Computed values

* LaPtAl4Ge2 (space group R-3m): SevenNet-l3i5 (machine-learned potential) volume 21 A^3/atom
* MgLa2Y (space group I-4m2): HSE06 lowest optical-branch frequency at the BZ center (negative for an imaginary mode) 31.79 cm^-1
* In5As4Sb (space group R3m), using the In5P4Sb cell parameters: MACE-MPA-0 (machine-learned potential) lowest optical-branch frequency at the BZ center (negative for an imaginary mode) 21.74 cm^-1
* TiRhGe (space group P63/mmc): r²SCAN intrinsic resistivity at 300 K 22 μΩ cm
* In4GaP4As (space group I-4m2), at a pressure of 1 GPa: GGA-PBEsol lowest optical-branch frequency at the BZ center (negative for an imaginary mode) 44.67 cm^-1
* TaWNb8 (space group P-1): HSE06 formation enthalpy 0.0 eV atom⁻¹
* Cs2RhF5 (space group P4/mmm): HSEsol B0 27 GPa
* Sc5Rh (space group C2/m): r2SCAN+D3(BJ) volume 22 A^3/atom